Simulation summary

DFT (r2SCAN) gives LuIn3 [Pm-3m] an unscreened Drude plasma energy of 6.69 eV, a lowest bulk plasmon energy of 12.35 eV, a Q_LSP (−ε′/ε″) at 633 nm of 0.55, a percentage of solar radiation absorbed by an opaque slab of 27 %, a daylight transmission at 10 nm thickness of 16 % and an absorptive part ε_2 of the interband dielectric function averaged from 800 to 2500 nm of 42.

DFT (r2SCAN) predicts that V6CrCo [Pm-3] has an unscreened Drude plasma energy of 3.01 eV, a smallest eigenvalue of the unscreened plasma frequency tensor of 2.69 eV, a lowest bulk plasmon energy of 11.53 eV, a Q_LSP (−ε′/ε″) at 633 nm of 0.26, a percentage of solar radiation absorbed by an opaque slab of 32 % and a daylight transmission at 10 nm thickness of 12 %.

DFT (r2SCAN) gives YAu9Zn3 [C2/m] an unscreened Drude plasma energy of 5.34 eV, a smallest eigenvalue of the unscreened plasma frequency tensor of 5.05 eV, a Q_LSP (−ε′/ε″) at 633 nm of 1.2, a percentage of solar radiation absorbed by an opaque slab of 27 %, a daylight transmission at 10 nm thickness of 32 % and a width of the energy range where the principal components of Re ε differ in sign of 0.00 eV.

DFT (r2SCAN) gives Ca5Ga4 [C2/m] an unscreened Drude plasma energy of 2.56 eV, a smallest eigenvalue of the unscreened plasma frequency tensor of 2.00 eV, a lowest bulk plasmon energy of 11.85 eV, a Q_LSP (−ε′/ε″) at 633 nm of 0.31, a percentage of solar radiation absorbed by an opaque slab of 45 % and a daylight transmission at 10 nm thickness of 33 %.

DFT (r2SCAN) gives NiPdPtIn [F-43m] an unscreened Drude plasma energy of 3.91 eV, a lowest bulk plasmon energy of 17.98 eV, a Q_LSP (−ε′/ε″) at 633 nm of 0.05, a percentage of solar radiation absorbed by an opaque slab of 38 %, a daylight transmission at 10 nm thickness of 26 % and an absorptive part ε_2 of the interband dielectric function averaged from 800 to 2500 nm of 45.

DFT (r2SCAN) gives Ba3Cu2P4 [C2/m] an unscreened Drude plasma energy of 2.74 eV, a smallest eigenvalue of the unscreened plasma frequency tensor of 1.11 eV, a lowest bulk plasmon energy of 11.95 eV, a percentage of solar radiation absorbed by an opaque slab of 60 %, a daylight transmission at 10 nm thickness of 42 % and a width of the energy range where the principal components of Re ε differ in sign of 0.00 eV.

DFT (r2SCAN) predicts that Sr3Sn4Sb [I4/mcm] has an unscreened Drude plasma energy of 2.07 eV, a smallest eigenvalue of the unscreened plasma frequency tensor of 1.86 eV, a lowest bulk plasmon energy of 12.35 eV, a Q_LSP (−ε′/ε″) at 633 nm of 0.03, a percentage of solar radiation absorbed by an opaque slab of 48 % and a daylight transmission at 10 nm thickness of 26 %.

DFT (r2SCAN) gives BaCu2Ga5 [Immm] an unscreened Drude plasma energy of 5.07 eV, a smallest eigenvalue of the unscreened plasma frequency tensor of 4.38 eV, a lowest bulk plasmon energy of 12.51 eV, a Q_LSP (−ε′/ε″) at 633 nm of 0.31, a percentage of solar radiation absorbed by an opaque slab of 33 % and a daylight transmission at 10 nm thickness of 16 %.

DFT (r2SCAN) predicts that Hf2V3Rh [R-3m] has an unscreened Drude plasma energy of 2.96 eV, a smallest eigenvalue of the unscreened plasma frequency tensor of 2.81 eV, a lowest bulk plasmon energy of 9.11 eV, a Q_LSP (−ε′/ε″) at 633 nm of 0.37, a percentage of solar radiation absorbed by an opaque slab of 36 % and a daylight transmission at 10 nm thickness of 17 %.

DFT (r2SCAN) predicts that Mg3PtGa3 [C2/m] has an unscreened Drude plasma energy of 5.15 eV, a smallest eigenvalue of the unscreened plasma frequency tensor of 3.76 eV, a lowest bulk plasmon energy of 13.97 eV, a Q_LSP (−ε′/ε″) at 633 nm of 0.41, a percentage of solar radiation absorbed by an opaque slab of 30 % and a daylight transmission at 10 nm thickness of 19 %.

DFT (r2SCAN) gives Ti4Cu2O [Fd-3m] an unscreened Drude plasma energy of 1.87 eV, a lowest bulk plasmon energy of 15.50 eV, a percentage of solar radiation absorbed by an opaque slab of 45 %, a daylight transmission at 10 nm thickness of 22 % and an absorptive part ε_2 of the interband dielectric function averaged from 800 to 2500 nm of 34.

r2SCAN+rVV10 predicts that La4BiTeS2 [Imma] has an unscreened Drude plasma energy of 2.52 eV, a smallest eigenvalue of the unscreened plasma frequency tensor of 2.35 eV, a lowest bulk plasmon energy of 10.76 eV, a percentage of solar radiation absorbed by an opaque slab of 61 %, a daylight transmission at 10 nm thickness of 57 % and a width of the energy range where the principal components of Re ε differ in sign of 0.00 eV.

DFT (r2SCAN) gives NbNi4B2 [Cmmm] an unscreened Drude plasma energy of 4.98 eV, a smallest eigenvalue of the unscreened plasma frequency tensor of 4.83 eV, a lowest bulk plasmon energy of 19.80 eV, a Q_LSP (−ε′/ε″) at 633 nm of 0.33, a percentage of solar radiation absorbed by an opaque slab of 33 % and a daylight transmission at 10 nm thickness of 21 %.

DFT (r2SCAN) gives CaCuZnGe2 [I-4m2] an unscreened Drude plasma energy of 4.88 eV, a smallest eigenvalue of the unscreened plasma frequency tensor of 4.21 eV, a lowest bulk plasmon energy of 14.68 eV, a percentage of solar radiation absorbed by an opaque slab of 49 %, a daylight transmission at 10 nm thickness of 31 % and a width of the energy range where the principal components of Re ε differ in sign of 0.20 eV.

DFT (r2SCAN) predicts that CaPdSn6 [Amm2] has an unscreened Drude plasma energy of 5.13 eV, a smallest eigenvalue of the unscreened plasma frequency tensor of 4.14 eV, a lowest bulk plasmon energy of 13.26 eV, a Q_LSP (−ε′/ε″) at 633 nm of 0.72, a percentage of solar radiation absorbed by an opaque slab of 25 % and a daylight transmission at 10 nm thickness of 16 %.

DFT (r2SCAN) predicts that MgIn3Sn4 [P4/mmm] has an unscreened Drude plasma energy of 8.12 eV, a smallest eigenvalue of the unscreened plasma frequency tensor of 6.32 eV, a lowest bulk plasmon energy of 12.19 eV, a Q_LSP (−ε′/ε″) at 633 nm of 1.6, a percentage of solar radiation absorbed by an opaque slab of 13 % and a daylight transmission at 10 nm thickness of 12 %.

DFT (r2SCAN) gives Sc2TiRu2 [Cmmm] an unscreened Drude plasma energy of 3.93 eV, a smallest eigenvalue of the unscreened plasma frequency tensor of 3.46 eV, a lowest bulk plasmon energy of 11.04 eV, a percentage of solar radiation absorbed by an opaque slab of 47 %, a daylight transmission at 10 nm thickness of 18 % and a width of the energy range where the principal components of Re ε differ in sign of 0.00 eV.

DFT (r2SCAN) predicts that HfPtZn2 [Cmcm] has an unscreened Drude plasma energy of 4.43 eV, a smallest eigenvalue of the unscreened plasma frequency tensor of 4.26 eV, a lowest bulk plasmon energy of 14.31 eV, a Q_LSP (−ε′/ε″) at 633 nm of 0.13, a percentage of solar radiation absorbed by an opaque slab of 39 % and a daylight transmission at 10 nm thickness of 27 %.

DFT (r2SCAN) gives Sr2Pd4Ge3Bi [P-4m2] an unscreened Drude plasma energy of 4.68 eV, a smallest eigenvalue of the unscreened plasma frequency tensor of 2.34 eV, a lowest bulk plasmon energy of 12.22 eV, a Q_LSP (−ε′/ε″) at 633 nm of 0.87, a percentage of solar radiation absorbed by an opaque slab of 34 % and a daylight transmission at 10 nm thickness of 44 %.

DFT (r2SCAN) predicts that Ni7GaBi2As2 [I4/mmm] has an unscreened Drude plasma energy of 4.37 eV, a smallest eigenvalue of the unscreened plasma frequency tensor of 2.51 eV, a lowest bulk plasmon energy of 17.29 eV, a Q_LSP (−ε′/ε″) at 633 nm of 0.44, a percentage of solar radiation absorbed by an opaque slab of 32 % and a daylight transmission at 10 nm thickness of 22 %.

r2SCAN+rVV10 predicts that MgAu4Bi5 [C2/m] has an unscreened Drude plasma energy of 3.75 eV, a smallest eigenvalue of the unscreened plasma frequency tensor of 3.00 eV, a lowest bulk plasmon energy of 11.27 eV, a Q_LSP (−ε′/ε″) at 633 nm of 0.33, a percentage of solar radiation absorbed by an opaque slab of 35 % and a daylight transmission at 10 nm thickness of 18 %.

DFT (r2SCAN) predicts that Sc2NiIr [P4/mmm] has an unscreened Drude plasma energy of 5.60 eV, a smallest eigenvalue of the unscreened plasma frequency tensor of 4.92 eV, a lowest bulk plasmon energy of 13.31 eV, a Q_LSP (−ε′/ε″) at 633 nm of 0.39, a percentage of solar radiation absorbed by an opaque slab of 42 % and a daylight transmission at 10 nm thickness of 47 %.

DFT (r2SCAN) gives RhCuAg [P4/nmm] an unscreened Drude plasma energy of 5.30 eV, a smallest eigenvalue of the unscreened plasma frequency tensor of 4.30 eV, a Q_LSP (−ε′/ε″) at 633 nm of 0.84, a percentage of solar radiation absorbed by an opaque slab of 26 %, a daylight transmission at 10 nm thickness of 21 % and a width of the energy range where the principal components of Re ε differ in sign of 0.00 eV.

r2SCAN+rVV10 predicts that NiVTe [P-3m1] has an unscreened Drude plasma energy of 1.52 eV, a smallest eigenvalue of the unscreened plasma frequency tensor of 0.77 eV, a lowest bulk plasmon energy of 17.88 eV, a percentage of solar radiation absorbed by an opaque slab of 54 %, a daylight transmission at 10 nm thickness of 23 % and a width of the energy range where the principal components of Re ε differ in sign of 0.00 eV.

DFT (r2SCAN) predicts that La3Ga4Al2 [C2/m] has an unscreened Drude plasma energy of 3.43 eV, a smallest eigenvalue of the unscreened plasma frequency tensor of 2.87 eV, a lowest bulk plasmon energy of 12.87 eV, a percentage of solar radiation absorbed by an opaque slab of 51 %, a daylight transmission at 10 nm thickness of 29 % and a width of the energy range where the principal components of Re ε differ in sign of 0.00 eV.

DFT (r2SCAN) gives Hf3ZrC2Se2 [P3m1] an unscreened Drude plasma energy of 3.13 eV, a smallest eigenvalue of the unscreened plasma frequency tensor of 2.41 eV, a lowest bulk plasmon energy of 21.04 eV, a Q_LSP (−ε′/ε″) at 633 nm of 0.19, a percentage of solar radiation absorbed by an opaque slab of 49 % and a daylight transmission at 10 nm thickness of 41 %.

DFT (r2SCAN) gives La4Ag3Ga2 [P-3m1] an unscreened Drude plasma energy of 2.65 eV, a smallest eigenvalue of the unscreened plasma frequency tensor of 2.44 eV, a lowest bulk plasmon energy of 11.35 eV, a Q_LSP (−ε′/ε″) at 633 nm of 0.40, a percentage of solar radiation absorbed by an opaque slab of 39 % and a daylight transmission at 10 nm thickness of 27 %.

r2SCAN+rVV10 predicts that Y3BiTe2 [Immm] has an unscreened Drude plasma energy of 4.71 eV, a smallest eigenvalue of the unscreened plasma frequency tensor of 4.43 eV, a lowest bulk plasmon energy of 1.53 eV, an extent of the optically clear region above the plasmon energy of 0.00 eV, a percentage of solar radiation absorbed by an opaque slab of 55 % and a daylight transmission at 10 nm thickness of 57 %.

DFT (r2SCAN) predicts that V2AlN [P6_3/mmc] has an unscreened Drude plasma energy of 2.65 eV, a lowest bulk plasmon energy of 16.11 eV, a percentage of solar radiation absorbed by an opaque slab of 46 %, a daylight transmission at 10 nm thickness of 24 % and an absorptive part ε_2 of the interband dielectric function averaged from 800 to 2500 nm of 33.

DFT (r2SCAN) gives ScTi2TaN4 [P2/m] an unscreened Drude plasma energy of 6.67 eV, a smallest eigenvalue of the unscreened plasma frequency tensor of 6.21 eV, a lowest bulk plasmon energy of 15.55 eV, a Q_LSP (−ε′/ε″) at 633 nm of 3.4, a percentage of solar radiation absorbed by an opaque slab of 21 % and a daylight transmission at 10 nm thickness of 65 %.

DFT (r2SCAN) predicts that MgHfPd2Cu2Al2 [P-4m2] has an unscreened Drude plasma energy of 4.73 eV, a smallest eigenvalue of the unscreened plasma frequency tensor of 4.45 eV, a lowest bulk plasmon energy of 14.73 eV, a Q_LSP (−ε′/ε″) at 633 nm of 0.31, a percentage of solar radiation absorbed by an opaque slab of 41 % and a daylight transmission at 10 nm thickness of 33 %.

DFT (r2SCAN) gives MnGaCr4S8 [F-43m] an unscreened Drude plasma energy of 2.15 eV, a lowest bulk plasmon energy of 20.49 eV, a percentage of solar radiation absorbed by an opaque slab of 73 %, a daylight transmission at 10 nm thickness of 58 % and an absorptive part ε_2 of the interband dielectric function averaged from 800 to 2500 nm of 2.0.